DFT results

We ran DFT-r2SCAN on Nb8CN7 (C2/m) and found that its V/N is 10.7 Å³ per atom.